Calculated properties

## HfMn3P2 (space group C2/m)
r²SCAN results
Fermi-level density of states g(E_F) in the presence of SOC: 0.42 per eV per atom
binding energy per atom relative to free atoms (SOC included): 4.47 eV atom⁻¹

## Fe1 Mn6 N2 Sn1 (space group P4/mmm)
r²SCAN results
Fermi-level density of states g(E_F) in the presence of SOC: 0.36 per eV per atom

## S4 Sn5 Te1 (space group C2/m)
r2SCAN+rVV10 results
Fermi-level density of states g(E_F) in the presence of SOC: 0.002 per eV per atom

## Ga1 Ir1 Sc2 (space group P4/mmm)
r²SCAN results
Fermi-level density of states g(E_F) in the presence of SOC: 0.55 per eV per atom

## Ga2 Ir3 Mg3 (space group Immm)
r²SCAN results
Fermi-level density of states g(E_F) in the presence of SOC: 0.31 per eV per atom

## GaZr2Te4 (space group P2/m)
r2SCAN+rVV10 results
Fermi-level density of states g(E_F) in the presence of SOC: 0.42 per eV per atom

## Au3 Ba4 (space group C2/m)
r²SCAN results
Fermi-level density of states g(E_F) in the presence of SOC: 0.75 per eV per atom

## Am3 Si4 (space group Immm)
r²SCAN results
Fermi-level density of states g(E_F) in the presence of SOC: 1.00 per eV per atom

## Ni2 Th1 Zn1 (space group R-3m)
r²SCAN results
Fermi-level density of states g(E_F) in the presence of SOC: 0.49 per eV per atom

## Al1 Hf4 In1 N2 (space group P-6m2)
r²SCAN results
Fermi-level density of states g(E_F) in the presence of SOC: 0.32 per eV per atom

## Bi1 Sb2 Sr2 (space group Immm)
r2SCAN+rVV10 results
Fermi-level density of states g(E_F) in the presence of SOC: 0.33 per eV per atom

## Au1 Mn2 Zr3 (space group P4/mmm)
r²SCAN results
Fermi-level density of states g(E_F) in the presence of SOC: 0.70 per eV per atom